Calculated properties

a-HfO2 slab with 6.7 surface OH per nm², reaction O-H* + LaCp3 → O-La(C5H5)2* + CpH (LaCp3 = tris(cyclopentadienyl)lanthanum) at a full inhibitor layer of butanethiol (bound by BuSH + OH* → C4H9S* + H2O; 3.3 per nm²), less one molecule per cell,, supercell area 1.19 nm², p_gas = 10 Pa by transition-state theory on optB88-vdW//r2SCAN+rVV10 (remark: not checked against measurements; one patch of a glass that a learned potential made; with estimated vibrations) -> log10 of the site-normalized net reaction rate in s⁻¹ at 150 °C, with competing channels neglected 3.8, log10 of the site-normalized net reaction rate in s⁻¹ at 250 °C, with competing channels neglected 4.1, log10 of the site-normalized net reaction rate in s⁻¹ at 350 °C, with competing channels neglected 4.1
bare W(110), reaction Mo(C6H6)2 → C12H11Mo* + H* (by C-H scission) at a full inhibitor layer of butanethiol (bound by BuSH → C4H9S* + ½ H2; 6.1 per nm²), 1.48 nm² cell, gas at 10 Pa by transition-state theory on rev-vdW-DF2//r2SCAN+rVV10 (remark: not checked against measurements; a structure isn't fully relaxed; from a constrained structure, not a true saddle; the final products' energy is unknown; the inhibitors move aside, over an unknown barrier; with estimated vibrations) -> log10 of the site-normalized net reaction rate in s⁻¹ at 150 °C, with competing channels neglected -73.9, log10 of the site-normalized net reaction rate in s⁻¹ at 250 °C, with competing channels neglected -59.9, log10 of the site-normalized net reaction rate in s⁻¹ at 350 °C, with competing channels neglected -50.3
bare CoSi2(111) slab with a Si-Co-Si top trilayer, reaction Ru(tmm)(CO)3 → Ru(tmm)(CO)2* + CO* (Ru(tmm)(CO)3 = tricarbonyl(trimethylenemethane)ruthenium) at a full inhibitor layer of (dimethylamino)trimethylsilane (bound by SiMe3(NMe2) → SiC5H14N* + H*; 2.7 per nm²), less one molecule per cell,, supercell area 1.10 nm², p_gas = 10 Pa by transition-state theory on optB88-vdW//r2SCAN+rVV10 (remark: not checked against measurements; from a constrained structure, not a true saddle; the top may be a constrained point on the way into the layer; with estimated vibrations) -> log10 of the site-normalized net reaction rate in s⁻¹ at 150 °C, with competing channels neglected -8.2, log10 of the site-normalized net reaction rate in s⁻¹ at 250 °C, with competing channels neglected -7.0, log10 of the site-normalized net reaction rate in s⁻¹ at 350 °C, with competing channels neglected -6.1
Si0.5Ge0.5(100)-(2×1), with one H on each dimer atom, reaction Si3H8 → SiH(SiH3)2* + H* (opening one of the surface's Si-Ge bonds), 1.22 nm² cell, gas at 10 Pa by transition-state theory on optB88-vdW//r2SCAN+rVV10 (remark: r2SCAN+rVV10 missed its lab check on sticking probabilities; one random arrangement of the alloy; with estimated vibrations) -> log10 of the site-normalized net reaction rate in s⁻¹ at 150 °C, with competing channels neglected -15.7, log10 of the site-normalized net reaction rate in s⁻¹ at 250 °C, with competing channels neglected -12.6, log10 of the site-normalized net reaction rate in s⁻¹ at 350 °C, with competing channels neglected -10.5, log10 of the site-normalized net reaction rate in s⁻¹ at 450 °C, with competing channels neglected -9.2
clean (111) facet of Cu, reaction Hf(OiPr)4 → Hf(OiPr)3* + OiPr* (Hf(OiPr)4 = tetraisopropoxohafnium) at a full inhibitor layer of acetic acid (bound by AcOH → C2H3O2* + ½ H2; 6.7 per nm²), supercell area 1.48 nm², p_gas = 10 Pa by transition-state theory on optB88-vdW//r2SCAN+rVV10 (remark: not checked against measurements; a higher saddle may lie on the way; a product has no bond to the surface, and might desorb; a surface atom is drawn up, over an unknown barrier; from a constrained structure, not a true saddle; the inhibitors move aside, over an unknown barrier; the product can fall back, so it assumes a further step that takes 1 s; with estimated vibrations) -> log10 of the site-normalized net reaction rate in s⁻¹ at 150 °C, with competing channels neglected -19.1, log10 of the site-normalized net reaction rate in s⁻¹ at 250 °C, with competing channels neglected -16.5, log10 of the site-normalized net reaction rate in s⁻¹ at 350 °C, with competing channels neglected -16.0
bare TiN(100), reaction Mo(cht)(CO)3 → Mo(cht)(CO)2* + CO* (and then CO leaves to the gas; Mo(cht)(CO)3 = tricarbonyl(cycloheptatriene)molybdenum) at a full inhibitor layer of pyridine (bound by pyridine → C5H4N* + ½ H2; 4.5 per nm²), less one molecule per cell,, 1.78 nm² cell, gas at 10 Pa by transition-state theory on rev-vdW-DF2//r2SCAN+rVV10 (remark: not checked against measurements; a spectator ligand has slipped on or left its metal; an unconfirmed saddle; its electronic state is in doubt; with estimated vibrations) -> log10 of the site-normalized net reaction rate in s⁻¹ at 150 °C, with competing channels neglected -20.8, log10 of the site-normalized net reaction rate in s⁻¹ at 250 °C, with competing channels neglected -17.5, log10 of the site-normalized net reaction rate in s⁻¹ at 350 °C, with competing channels neglected -15.1
a-SiO2 slab with 4.1 surface OH per nm², reaction RuCpEt(CO)2 → Ru(C5H5)Et(CO)* + CO (RuCpEt(CO)2 = dicarbonyl(cyclopentadienyl)(ethyl)ruthenium) at a full inhibitor layer of bis(dimethylamino)dimethylsilane (bound by SiMe2(NMe2)2 + H* → SiC4H12N* + C2H7N; 2.1 per nm²), less one molecule per cell,, supercell area 1.45 nm², p_gas = 10 Pa by transition-state theory on rev-vdW-DF2//r2SCAN+rVV10 (remark: not checked against measurements; a product has no bond to the surface, and might desorb; from a constrained structure, not a true saddle; one patch of a glass that a learned potential made; the reference layer relaxed to a lower form; the slab has a lower form; with estimated vibrations) -> log10 of the site-normalized net reaction rate in s⁻¹ at 150 °C, with competing channels neglected -25.3, log10 of the site-normalized net reaction rate in s⁻¹ at 250 °C, with competing channels neglected -20.6, log10 of the site-normalized net reaction rate in s⁻¹ at 350 °C, with competing channels neglected -17.5
Mo(cht)(CO)3-dosed a-TiO2, 4.1 OH/nm², i.e. O-H* + Mo(cht)(CO)3 → O-Mo(CO)3(cht·H)*, reaction Mo(CO)3(cht·H)* + H2 → Mo(CO)2(cht·H)(H2)* + CO, supercell area 1.46 nm², p_gas = 10 Pa by transition-state theory on ωB97M-V//r2SCAN+rVV10 (remark: not checked against measurements; a lower path may exist; one patch of a glass that a learned potential made; the ligand could probably leave far faster unaided) -> log10 of the site-normalized net reaction rate in s⁻¹ at 150 °C, with competing channels neglected -2.7, log10 of the site-normalized net reaction rate in s⁻¹ at 250 °C, with competing channels neglected -1.3, log10 of the site-normalized net reaction rate in s⁻¹ at 350 °C, with competing channels neglected -0.4, log10 of the site-normalized net reaction rate in s⁻¹ at 450 °C, with competing channels neglected 0.2
clean (0001) facet of Ru, reaction Ru(tmm)(CO)3 → Ru(tmm)(CO)3* (between the inhibitors; Ru(tmm)(CO)3 = tricarbonyl(trimethylenemethane)ruthenium) at a full inhibitor layer of (3-aminopropyl)triethoxysilane (bound by APTES → SiC9H22NO3* + ½ H2; 1.3 per nm²), supercell area 1.57 nm², p_gas = 10 Pa by transition-state theory on rev-vdW-DF2//r2SCAN+rVV10 (remark: not checked against measurements; from a constrained structure, not a true saddle; the top may be a constrained point on the way into the layer; with estimated vibrations) -> log10 of the site-normalized net reaction rate in s⁻¹ at 150 °C, with competing channels neglected -2.9, log10 of the site-normalized net reaction rate in s⁻¹ at 250 °C, with competing channels neglected -2.6, log10 of the site-normalized net reaction rate in s⁻¹ at 350 °C, with competing channels neglected -2.4
hydroxylated w-ZnO(0001) with 5.6 bridging OH nm⁻², reaction [C6H5N]H* + Hf(NMe2)4 → [C6H5N]Hf(NMe2)3* + HNMe2 (Hf(NMe2)4 = tetrakis(dimethylamido)hafnium) at a full inhibitor layer of aniline (bound by aniline + OH* → C6H6N* + H2O; 4.9 per nm²), supercell area 1.44 nm², p_gas = 10 Pa by transition-state theory on rev-vdW-DF2//r2SCAN+rVV10 (remark: not checked against measurements; from a constrained structure, not a true saddle; the final products' energy is unknown; the polar slab has an unscreened field; with estimated vibrations) -> log10 of the site-normalized net reaction rate in s⁻¹ at 150 °C, with competing channels neglected -92.9, log10 of the site-normalized net reaction rate in s⁻¹ at 250 °C, with competing channels neglected -76.6, log10 of the site-normalized net reaction rate in s⁻¹ at 350 °C, with competing channels neglected -65.5
hydroxylated monoclinic ZrO2(-111), with 4.5 bridging OH per nm², carrying the product of O-H* + MoCp2H2 → O-MoH2(C5H5)* + CpH, reaction MoH2(C5H5)* + H2 → MoH3* + CpH, supercell area 1.33 nm², p_gas = 10 Pa by transition-state theory on optB88-vdW//r2SCAN+rVV10 (remark: not checked against measurements; the saddle covers only part of the step) -> log10 of the site-normalized net reaction rate in s⁻¹ at 150 °C, with competing channels neglected -12.6, log10 of the site-normalized net reaction rate in s⁻¹ at 250 °C, with competing channels neglected -8.8, log10 of the site-normalized net reaction rate in s⁻¹ at 350 °C, with competing channels neglected -6.2, log10 of the site-normalized net reaction rate in s⁻¹ at 450 °C, with competing channels neglected -4.4
(110)-oriented Mo with a (2×1) superstructure of O in threefold hollows (one O per two surface Mo atoms), reaction MoCl5 → MoCl4* + Cl* at a full inhibitor layer of (dimethylamino)trimethylsilane (bound by SiMe3(NMe2) → SiC3H9* + C2H6N*; 1.1 per nm²), less one molecule per cell,, supercell area 1.82 nm², p_gas = 10 Pa by transition-state theory on optB88-vdW//r2SCAN+rVV10 (remark: not checked against measurements; an upper limit; other bonds change too; with estimated vibrations) -> log10 of the site-normalized net reaction rate in s⁻¹ at 250 °C, with competing channels neglected 4.1, log10 of the site-normalized net reaction rate in s⁻¹ at 400 °C, with competing channels neglected 4.1, log10 of the site-normalized net reaction rate in s⁻¹ at 550 °C, with competing channels neglected 4.0
a-Al2O3 slab with 7.2 surface OH per nm², reaction O-H* + MoCl5 → O-MoCl4* + HCl at a full inhibitor layer of phenylphosphonic acid (bound by PhPO3H2 + OH* → PC6H6O3* + H2O; 3.6 per nm²), supercell area 1.11 nm², p_gas = 10 Pa by transition-state theory on optB88-vdW//r2SCAN+rVV10 (remark: not checked against measurements; a higher saddle may lie on the way; one patch of a glass that a learned potential made; other bonds change too; the slab has a lower form; with estimated vibrations) -> log10 of the site-normalized net reaction rate in s⁻¹ at 250 °C, with competing channels neglected -29.1, log10 of the site-normalized net reaction rate in s⁻¹ at 400 °C, with competing channels neglected -23.2, log10 of the site-normalized net reaction rate in s⁻¹ at 550 °C, with competing channels neglected -19.3
H/Si(100)-(2×1) at one H per dimer atom, reaction MoO2Cl2 → MoOCl2* + O*, supercell area 1.18 nm², p_gas = 10 Pa by transition-state theory on r2SCAN+rVV10 (remark: this method missed its lab check on sticking probabilities; a lower, reacted state exists; a spin crossing wasn't calculated; a structure isn't fully relaxed; the path was followed in a higher electronic state; the product can fall back, so it assumes a further step that takes 1 s; with estimated vibrations) -> log10 of the site-normalized net reaction rate in s⁻¹ at 150 °C, with competing channels neglected -9.1, log10 of the site-normalized net reaction rate in s⁻¹ at 250 °C, with competing channels neglected -7.4, log10 of the site-normalized net reaction rate in s⁻¹ at 350 °C, with competing channels neglected -6.2, log10 of the site-normalized net reaction rate in s⁻¹ at 450 °C, with competing channels neglected -5.9
amorphous Si3N4 with 4.3 NH2 and 4.3 NH per nm², carrying the product of N-H* + Ru(dmpd)2 → N-Ru(dmpd)* + Hdmpd, reaction Ru(dmpd)* + H2 → RuH(dmpd)* + H* (with that H on an atom that held the fragment), supercell area 1.16 nm², p_gas = 10 Pa by transition-state theory on HSE06-D3(BJ)//r2SCAN+rVV10 (remark: not checked against measurements; its edge-sharing tetrahedra may be unusually reactive; one patch of a glass that a learned potential made; the precursor's own reaction is doubtful; the product can fall back, so it assumes a further step that takes 1 s; the slab has a lower form) -> log10 of the site-normalized net reaction rate in s⁻¹ at 150 °C, with competing channels neglected -7.1, log10 of the site-normalized net reaction rate in s⁻¹ at 250 °C, with competing channels neglected -7.8, log10 of the site-normalized net reaction rate in s⁻¹ at 350 °C, with competing channels neglected -8.3, log10 of the site-normalized net reaction rate in s⁻¹ at 450 °C, with competing channels neglected -8.6
clean (0001) facet of Co, reaction Mo(NtBu)2(NMe2)2 → Mo(NtBu)2(NMe2)* + NMe2* (Mo(NtBu)2(NMe2)2 = bis(tert-butylimido)bis(dimethylamido)molybdenum), supercell area 1.47 nm², p_gas = 10 Pa by transition-state theory on r2SCAN+rVV10 (remark: this method missed its lab check on sticking probabilities; crowded by its periodic images; from a constrained structure, not a true saddle; with estimated vibrations) -> log10 of the site-normalized net reaction rate in s⁻¹ at 150 °C, with competing channels neglected 4.2, log10 of the site-normalized net reaction rate in s⁻¹ at 250 °C, with competing channels neglected 4.1, log10 of the site-normalized net reaction rate in s⁻¹ at 350 °C, with competing channels neglected 4.1, log10 of the site-normalized net reaction rate in s⁻¹ at 450 °C, with competing channels neglected 4.0